Simulation summary

r2SCAN on r2SCAN+rVV10 geometries predicts that a Ti atom (in Cl3Ti; bonded to 3 Cl, and to 2 Ge of the surface) of the adsorbed product of the step TiCl4 → TiCl3* + Cl* on bare Ge(100) p(2×2) surface with tilted dimers (surface concentration Γ = 0.78 nm⁻²) (remark: the product may have lower forms) has a Q_Bader of Ti (ground state) of 1.73 e. DFT (PBEsol) predicts that the band of the bend of OH bonded to Hf (one mode per cell) at the reacting site before the step O-H* + MoOCl4 → O-MoOCl3* + HCl on hydroxylated monoclinic HfO2(-111) slab carrying 2.3 bridging and 2.3 terminal OH groups per square nanometer (computational cell 1.3 nm² in area) (remark: not checked against measurements; other bonds also changed, which the equation doesn't show) has an I_IR per cell (E ⊥ surface) of 16 km/mol.